PBE+D3(BJ) predicts that KI (P63/mmc) (at 3 GPa) has a lowest ω_opt(Γ) (< 0 if imaginary) of 68.68 cm^-1.

DFT-PBE predicts that A15 IrTi3 (Pm-3n) (-0.8% uniaxial strain parallel to [111]) has a lowest ω_opt(Γ) (< 0 if imaginary) of 102.4 cm^-1.

DFT (LDA) gives TiS2 (P-3m1) (-2.4% uniaxial strain along [1-100]) a lowest ω_opt(Γ) (< 0 if imaginary) of 199.4 cm^-1.

DFT-PBEsol gives GaIn3Sb4 (P-43m) a lowest ω_opt(Γ) (< 0 if imaginary) of 37.39 cm^-1.

DFT-PBEsol gives 3C-GeC (under biaxial strain of +3% in the (001) plane, other dimensions fixed) a lowest ω_opt(Γ) (< 0 if imaginary) of 617.3 cm^-1, an average ε∞ of 8.440, a directionally averaged long-wavelength refractive index of 2.905 and a birefringence (ne − no) of -0.046.

DFT (LDA) predicts that rutile-type CoF2 (under biaxial strain of +1.6% in the (001) plane, other dimensions fixed) has a lowest ω_opt(Γ) (< 0 if imaginary) of 65.69 cm^-1.

GFN1-xTB (tight binding) predicts that GeSi9 (I-4m2) has a lowest ω_opt(Γ) (< 0 if imaginary) of 81.98 cm^-1.

PET-OMat-S (machine-learned potential) predicts that TiSiC2 (P3m1) ((0001) plane strained biaxially by -1%) has a lowest ω_opt(Γ) (< 0 if imaginary) of 180.1 cm^-1.

MACE-MPA-0 (machine-learned potential) predicts that ZnCdO2 (P3m1) (at the lattice parameters of MgZnO2) has a lowest ω_opt(Γ) (< 0 if imaginary) of 35.74 cm^-1.

DFT-PBEsol gives wurtzite MgO (at the lattice parameters of ZnO) a lowest ω_opt(Γ) (< 0 if imaginary) of 170.6 cm^-1.

DFT-PBEsol predicts that Ge5Si (Imm2) has a lowest ω_opt(Γ) (< 0 if imaginary) of 74.88 cm^-1.

DFT-PBEsol predicts that SnZrO3 (R3m) (+1% biaxial strain in the (0001) plane) has a lowest ω_opt(Γ) (< 0 if imaginary) of 134.0 cm^-1, an average ε∞ of 6.003, a directionally averaged long-wavelength refractive index of 2.450 and a birefringence (ne − no) of -0.105.

PET-OMat-S (machine-learned potential) gives PNbO4 (Cmmm) a lowest ω_opt(Γ) (< 0 if imaginary) of 152.3 cm^-1.

DFT-PBE gives a nanosheet of BSb (biaxial strain ε∥ = +1%) a lowest ω_opt(Γ) (< 0 if imaginary) of 89.70 cm^-1.

PET-OMat-S (machine-learned potential) gives InPGe (P63/mmc) (remark: doubtful: it relaxed to a cell whose proportions differ from the given one's by over 8%) a lowest ω_opt(Γ) (< 0 if imaginary) of -118.9 cm^-1.

PET-MAD-S 1.6 (machine-learned potential) predicts that Ru6MgAs2P2 (Amm2) has a lowest ω_opt(Γ) (< 0 if imaginary) of 95.67 cm^-1.